monoclinic Ga₇P₃AsSb₃ (Cm, no. 8), neutral O interstitial (Oᵢ), 42-atom host supercell | PBEsol0 | theoretical widest gap near the Fermi level: 0.600 eV | theoretical gap between filled and empty levels: 0.600 eV